First-principles data

AuPt₉V₂ (P4/mmm, tetragonal), Co dopant on a Pt site (Co_Pt) (site 4 of 4), 1 of 18 replaced by PBEsol+DMFT => max. long-lived d moment (PM state) 1.308 μ_B, largest instantaneous d-electron local moment 1.973 μ_B
Nb₃Ca₂O₈ (C2/m, monoclinic) by SCAN+rVV10 => D(E) averaged from about 0.4 eV below to about 0.4 eV above EF 0.277 states/eV per atom
NiCoIr₁₀ (Cm, monoclinic) by r²SCAN (remark: doubtful: it includes the strain energy of another functional's geometry) => energy of mixing ΔE_mix (reference states: Ir₅Co and Ir₅Ni, both in space group Amm2) 0.422 meV per atom
Cd₂MgTe₃ (P2₁, monoclinic), neutral Te monovacancy (V_Te) (site 3 of 3), 24-atom supercell, referenced to the pure elements by LAK (remark: doubtful: it includes the strain energy of another functional's geometry) => energy of formation 2.86 eV
ordered Cd₀.₅Hg₀.₅S₀.₂₅Te₀.₇₅(112̄0) surface (R3m, rhombohedral), 11.2 Å thick film by HSEsol (remark: doubtful: it includes the strain energy of another functional's geometry) => specific surface energy 0.19 J/m²
SnNbTaO₆ (C2, monoclinic) by r²SCAN+D3(BJ) => mh* (harmonic average over directions) 1.041 m_e, energy of mixing ΔE_mix (reference states: Ta₂SnO₆ and Nb₂SnO₆, both in space group C2/c) 0.550 meV per atom
GeSbTe₃, S dopant on a Te site (S_Te) (next to 1 Ge and 2 Sb) in a sheet, 4.17% S doping by r²SCAN => thickness t measured between outermost atomic centres 7.335 Å, average distance from the dopant site to its 3 nearest neighbors 2.614 Å, relative change in area per atom -0.662 %
Sr4TiCoO8 (Cmmm), neutral O vacancy (next to 1 Co), 28-atom cell by HSE (remark: doubtful: the run may have ended in a false, metastable or unconverged electronic or spin state) => calculated maximum gap around the Fermi energy 2.577 eV, calculated occupied-unoccupied gap 2.577 eV, net spin magnetic moment per cell 2 μ_B, largest on-site spin moment 1.657 μ_B
GaAl₄Zn₃ (R3̄m, rhombohedral) by GGA-PBEsol (remark: doubtful: the cell and its end members may not have kept one structure) => energy of mixing ΔE_mix (reference states: Zn₃Ga₅ and Zn₃Al₅, both in space group R3̄m) -3.611 meV per atom
Al₃Ag₂(101̄1) surface (R3̄m, rhombohedral), 7.6 Å thick film by LDA => work function φ 4.31 eV
Co₆V₂MnGe₃ (Immm, orthorhombic) by SevenNet-0 (machine-learned potential) (remark: doubtful: the reference from which the result counts may be unsound) => energy of mixing ΔE_mix (reference states: MnCo₂Ge and VCo₂Ge, both in space group Fm3̄m) 1.139 meV per atom
SnNi(101̄1) surface (P6/mmm, hexagonal), 8.3 Å thick film by r²SCAN+rVV10 (remark: doubtful: it includes the strain energy of another functional's geometry) => specific surface energy 1.44 J/m²
GeO (Pca21), sheet, 2 layers by LAK => ionization potential (IP) 5.57 eV
Sn₂GaIn₆(100) surface (C2/m, monoclinic), 12.4 Å thick film by GGA-PBEsol (remark: doubtful) => D(E) averaged from about 0.2 eV below to about 0.2 eV above EF 0.460 states/eV per atom
tetragonal zircon BiVO4 (I41/amd), Y substituting for Bi, 1 in 6 by r²SCAN => cell parameter a 7.275 Å, lattice parameter c 6.416 Å, average distance from the dopant site to its 8 nearest neighbors 2.394 Å, change in cell volume per atom -1.169 %
Hf4InTe8 (R-3m), neutral Hf vacancy (site 1 of 2), 26-atom cell, from the pure elements by r²SCAN (remark: doubtful) => energy of formation 2.35 eV
Al₆Ge₅ (R3̄c, rhombohedral) by LDA => calculated maximum gap around the Fermi energy 0.385 eV, calculated occupied-unoccupied gap 0.385 eV
ordered ZnS₀.₅Se₀.₅ (Pmm2, orthorhombic), Te dopant on a S site (Te_S) (site 1 of 3), 1 of 6 replaced by PET-MAD-S 1.6+D3(BJ) (machine-learned potential) => substitution energy E_sub 1.23 eV
ordered Ba₀.₇₅Sr₀.₂₅Se₀.₂₅Te₀.₇₅ (Amm2, orthorhombic) by r²SCAN => enthalpy of formation -2.14 eV/atom
Cu₂Pt₃ (R3̄m, rhombohedral) by PET-MAD-S 1.6 (machine-learned potential) (remark: without LO-TO splitting) => highest-frequency Γ mode without LO–TO splitting 244 cm⁻¹
Au6CuSn12 (R-3) by SevenNet-l3i5 (machine-learned potential) => G_Hill 7.34 GPa, aggregate Young's modulus Y (VRH) 21.09 GPa, elastic stiffness c11 65.84 GPa, elastic stiffness c12 50.53 GPa, elastic stiffness c13 51.59 GPa, elastic stiffness c33 65.84 GPa
Ti₃NbHfC₅ (R3m, rhombohedral), Zr dopant on a Ti site (Zr_Ti) (site 3 of 3), 1 of 12 replaced by HSE => substitution energy E_sub 0.36 eV
IrFeO₄ (I4₁md, tetragonal), neutral O monovacancy (V_O) (next to 1 Fe and 2 Ir), 24-atom supercell, referenced to the pure elements by r²SCAN => energy of formation 3.13 eV
Rh₂Mo (Pnma, orthorhombic) by r²SCAN => cell parameter a 4.752 Å, unit-cell edge length b 4.340 Å, lattice parameter c 8.262 Å, crystallographic density Dx 11.76 g/cm^3, avg. NN distance rNN 2.665 Å, separation of the closest pair of atoms 2.659 Å
Mo₂W₄VTa (P4̄m2, tetragonal), Nb dopant on a Ta site (Nb_Ta), 1 of 4 replaced by BEEF-vdW => substitution energy E_sub 0.10 eV
Sc2SeS (P63/mmc), (11-20) surface, 7.3 Å film by LDA => calculated E_gap 0.00 eV
L10 NiFe (P4/mmm), Si substituting for Fe, 1 in 16 by GGA-PBEsol => D(E) averaged from about 0.4 eV below to about 0.4 eV above EF 0.798 states/eV per atom, near-EF spin polarization -27.64 %, net spin magnetic moment per cell 47.2 μ_B, largest on-site spin moment 2.579 μ_B
ZnO, Co dopant on a Zn site (Co_Zn), 1 of 24 replaced by r²SCAN => substitution energy E_sub 1.15 eV
AgPd₄Sc₃ (R3̄m, rhombohedral), Ni dopant on a Pd site (Ni_Pd) (next to 3 Ag, 6 Pd and 5 Sc), 1 of 16 replaced by WC => D(E) averaged from about 0.4 eV below to about 0.4 eV above EF 0.607 states/eV per atom
Mn2Cr3AlS8 (R-3m), neutral Mn-on-Cr antisite, 28-atom cell by SOGGA11 => net spin magnetic moment per cell 1 μ_B, largest on-site spin moment 4.115 μ_B
Heusler MnCo2Si (Fm-3m), As substituting for Mn, 1 in 8 by PBEsol+DMFT => max. long-lived d moment (PM state) 3.351 μ_B, largest instantaneous d-electron local moment 3.539 μ_B
ordered Ca₂Si₀.₅Ge₀.₅O₄ (Cmmm, orthorhombic) by GGA-PBEsol => volume 11.1 Å3/atom